According to r2SCAN ΔSCF on r2SCAN+rVV10 geometries, a C atom (in C6H5CoO; bonded to H, 2 C and Co; one of 5 alike) of the adsorbed product of the step CoCp(CO)2 → Co(C5H5)(CO)* + CO* on bare Ni(111) (coverage 1.20 per nm²) (remark: its lab check passed, but had no case like this; the product may have lower forms) has a C 1s binding energy (referenced to the Fermi level, calibrated to one measured line) of 284.01 eV.

At the r²SCAN level, N on C's site next to interstitial N in 4H-SiC [P63mc] (4H polytype, charge +1, Cs symmetry, local vibrational mode: the 5th highest of 5, in a phonon gap) shows a mode localization (kinetic energy fraction) on the defect's N atom closest to Si of 0.36, a kinetic energy distribution (KED) fraction for one silicon atom 1.84 Å from the defect's nitrogen of 0.06, a kinetic energy distribution (KED) fraction for one silicon atom 1.67 Å from the defect's nitrogen of 0.06, a fraction of the mode's kinetic energy on a nearby Si atom (larger contribution of 2 such atoms) of 0.04, a mode kinetic energy fraction on the smaller contributor of 2 nearby Si atoms of 0.04 and a polar angle of the atomic motion, measured from c, for the defect N with the shortest N–Si distance of 74 deg.

According to r2SCAN+rVV10, the etch step XeF2(g) → F (on 1 C) + XeF (on 1 C) (XeF2 breaking its Xe-F bond) on clean C(100)-(2×1) diamond with symmetric dimers (simulation box with 1.01 nm² in-plane area) (remark: r2SCAN+rVV10's magnetism here may be an artefact) has a ΔZPE‡ (relative to the adsorbed state) of -0.03 eV, a zero-point energy correction to the TS energy with respect to the isolated reactants of -0.01 eV, a ZPE correction to E_ads (before reaction) of 0.02 eV and a zero-point energy correction to the reaction energy relative to the separated reactants of 0.07 eV.

At the r2SCAN on r2SCAN+rVV10 geometries level, one Kr atom in amorphous-phase LaAlO3 (at one cell's bottleneck, in a ring of 5 Al and 5 O atoms, centred 1.62 Å from the nearest atom of the undisturbed glass, closest contact Kr to O 2.56 Å) (remark: not checked against measurements; a learned potential made the glass; bonds of the glass change; a lower path may be missing) shows a gas permeation barrier, taken as the maximum insertion energy along the easiest path through the glass with respect to the free gas of 4.83 eV.

According to PBEsol, the band of the antisymmetric C-H stretch of CH3 bonded to N (mixed with the C-H stretch of CH3 bonded to N; the lower in wavenumber of 2 such; 2 modes per cell) at the reacting site after the step HfCp(NMe2)3 → Hf(C5H5)(NMe2)2* + NMe2* on clean p(2×2)-reconstructed Si(100) surface with asymmetric dimers (computational cell 1.2 nm² in area) (remark: not checked against measurements; the product may have lower forms; rough, from few k-points) has an absolute IR intensity A per cell (E ∥ surface, both directions summed) of 55 km/mol.

According to r2SCAN+rVV10, Hf-substituted perovskite SrZrO3 (6 Hf on Zr sites per 8 formula units) (one special quasirandom structure, stress-free) (remark: not checked against measurements) has a relative energy ΔE referenced to 0.25 perovskite SrZrO3 and 0.75 perovskite SrHfO3 of 1.3 meV per formula unit.

According to DD-PBE0 on HSE06 geometries, the Ca_Hf-Si_Hf associate in monoclinic hafnia (charge -1, spin 1/2, about C1 symmetry, nucleus: Si with 5 O at 1.67 to 1.84 Å, part of the defect, 1.73 Å from the atom with the most spin) (remark: this charge is never the stable one; the isotropic part lacks core polarization) has a ²⁹Si Fermi contact term of 19.5 MHz and an A_dip(²⁹Si) (A∥ = A_iso + 2A_dip) of -0.46 MHz.

According to r²SCAN, an O atom (bonded to 1 In and 3 Zn; 2.82 Å from the defect) at an O vacancy (charge 0; the missing O was bonded to 2 In and 2 Zn; nearest metals In at 1.5 Å, In at 2.0 Å, Zn at 2.5 Å, Zn at 2.9 Å and Zn at 3.0 Å) in a-In-Zn-O (cation ratio In:Zn = 1:3) (remark: such values missed their lab check; a learned potential made the glass; includes a lasting rearrangement of the glass; the sign means little, as η is near 1) has a ¹⁷O NMR quadrupolar coupling parameter C_Q of -2.87 MHz and an electric-field-gradient (EFG) asymmetry η of 0.99.